{"compound": "Sn_2 cluster on bare TiSi2(001) with the C54 (Strukturbericht) structure", "system": "most stable flat-lying geometry", "method": "r2SCAN+rVV10", "remark": "the thin slab distorts; the surface is metastable, as it has a lower form", "shortest Sn-Sn internuclear distance in the cluster [Å]": 3.00, "shortest bond length to surface Si [Å]": 2.58, "total Bader charge of the cluster [e]": -0.09, "net spin magnetization of the cluster by Hirshfeld partitioning [μ_B]": 0.0, "E_adh (vs. isolated cluster at its as-adsorbed geometry, positive if bound) [eV]": 5.70}
{"compound": "a 6-atom Sn cluster on monolayer 1T-PtSe2", "system": "lowest flat-lying form", "method": "r2SCAN+rVV10", "shortest Sn-Sn internuclear distance in the cluster [Å]": 2.81, "shortest bond length to surface Se [Å]": 2.74, "total Bader charge of the cluster [e]": 1.21, "net spin magnetization of the cluster by Hirshfeld partitioning [μ_B]": 0.2, "E_adh (vs. isolated cluster at its as-adsorbed geometry, positive if bound) [eV]": 2.26}